Computed values

| Crystal | Space group | System | Functional | Result |
|---|---|---|---|---|
| MnSn2Se3 | Pnma | - | r2SCAN+rVV10 shifted to the HSE06 gap | real part of the refractive index for E ∥ a at 589 nm 4.68; nb(589 nm) 4.38; refractive index nc at 589 nm 3.82 |
| Tl2Ba4O6(CO3) | Cm | - | r2SCAN | zz component of the Tl electric-field-gradient tensor in its principal axis system -44.7 ×10²¹ V/m²; η of the EFG at Tl 0.44; zz component of the C electric-field-gradient tensor in its principal axis system 3.14 ×10²¹ V/m²; η of the EFG at C 0.01 |
| La8GeSe3S4 | R-3m | - | r2SCAN+rVV10 | interband contribution to ε2 at 0.5 eV 53; interband contribution to ε2 at 0.75 eV 12; interband contribution to ε2 at 1 eV 5.1; interband contribution to ε2 at 1.25 eV 3.1; interband contribution to ε2 at 1.5 eV 3.0; interband contribution to ε2 at 2 eV 4.4 |
| V2C | P-3m1 | - | r2SCAN | elastic stiffness constant C11 467 GPa; elastic stiffness constant C12 147 GPa; elastic stiffness constant C13 108 GPa; elastic stiffness constant C33 471 GPa; elastic stiffness constant C44 57.6 GPa; elastic stiffness constant C14 -42.0 GPa |
| Rb2CeY2S6 | C2/m | - | r2SCAN+rVV10 | splitting of the top two valence bands 0.00 eV |
| HfTa5C5 | C2/m | - | r2SCAN | resistivity–mean free path product along the worst axis 21.1 ×10⁻¹⁶ Ω m² |
| EuTc(PO4)2 | C2/m | - | r2SCAN | bare plasma frequency ωpl 0.56 eV; RMS Fermi velocity 0.74 ×10⁵ m/s; bulk resistivity × electron mean free path 134 ×10⁻¹⁶ Ω m²; minimum plasma frequency 0.10 eV; maximum plasma energy ħω_p 0.80 eV; best-axis ρλ 58.5 ×10⁻¹⁶ Ω m² |
| Sr2Pd6Ge | Fm-3m | - | r2SCAN | theoretical E_gap 0.00 eV |
| ErRh2Si2 | I4/mmm | - | r2SCAN | L* value 79; colour parameter a* -4; CIE b* 11; chroma C* 12 |
| YRu2Ga2C | P4/mmm | 99Ru Mössbauer parameters | r2SCAN | Ru isomer shift relative to Ru metal -0.39 mm/s; quadrupole coupling eQV_zz at the Ru site 0.23 mm/s; zz component of the Ru electric-field-gradient tensor in its principal axis system 2.91 ×10²¹ V/m²; η of the EFG at Ru 0.87 |
| MoP2O7 | P21/c | - | r2SCAN+U shifted to the HSE06 gap | theoretical optical absorption onset relative to Eg 0.00 eV; direct absorption edge (α = 10 μm⁻¹) 3.67 eV; coefficient of direct absorption for 589 nm light 1.6 per μm; theoretical maximum power conversion efficiency of a 0.5 μm thick solar cell from direct absorption 13.3 % |
| SnTaS4 | C2/m | - | r2SCAN+rVV10 | L* value 64; colour parameter a* 1; CIE b* 1; chroma C* 2 |
| CaRu6P4 | P-6m2 | - | r2SCAN | mean Bader effective charge QB of Ca 1.36 e; mean Bader effective charge QB of Ru 0.02 e; mean Bader effective charge QB of P -0.37 e |
| InGaSeS2 | Cmc21 | - | r2SCAN+rVV10 | compression modulus 38 GPa |
| Ba4PtI3 | P2/c | - | r2SCAN+rVV10 | DOS at the Fermi level (SOC included) 0.16 per eV per atom |
| TaMoGa | I4mm | - | r2SCAN | compression modulus 203 GPa |